gas-phase reaction Co(dmap)2 → Co(dmap) + dmap, dmap: 1-dimethylamino-2-propoxo
functional: PBE0-D3(BJ)
length of the Co-O bond to the dissociating ligand before dissociation: 1.820 Å
length of the Co-N bond to the dissociating ligand before dissociation: 1.969 Å
total Wiberg-Mayer bond index to the leaving ligand: 0.87
q$_{Bader}$(leaving ligand) in the reactant: -0.53 e
electronic dissociation energy with fragments kept at their geometries in the reactant: 517 kJ mol⁻¹